Computed values

We ran B3LYP on Ca7Zn24SnO32 (space group P1) (no spin) and found that its mean atomic volume is 13.5 Å³ per atom.
When zincblende MgSe is calculated with r2SCAN+rVV10, the mean atomic volume is 26.1 Å³ per atom.
When TiPd2Al3 (space group P4/mmm) is calculated with r2SCAN, the mean atomic volume is 14.9 Å³ per atom.
We ran r2SCAN+rVV10 on Cs4Ge3I10 (space group #139) and found that its mean atomic volume is 42.8 Å³ per atom.
We ran r2SCAN+rVV10 on Sc2La2O5 (space group #74) and found that its mean atomic volume is 14.4 Å³ per atom.
We ran r2SCAN+rVV10 on Bi4Mg3Sb2 (space group #2) and found that its mean atomic volume is 29.4 Å³ per atom.
We ran r2SCAN on Mg2TiRh3 (space group Cmmm) and found that its mean atomic volume is 14.6 Å³ per atom.
When Be8TiSi7As4P12 (space group #1) is calculated with HSE06, the mean atomic volume is 17.3 Å³ per atom.
When Bi8Ga15AuP8 (space group #5) is calculated with r2SCAN+rVV10, the mean atomic volume is 25.0 Å³ per atom.
When TaHfSe4 (space group #6) is calculated with r2SCAN, the mean atomic volume is 24.9 Å³ per atom.
We ran r2SCAN+U on Fe4Mn2BaO11 (space group #9) and found that its mean atomic volume is 10.9 Å³ per atom.
When VTi5C5 (space group #12) is calculated with r2SCAN, the mean atomic volume is 10.7 Å³ per atom.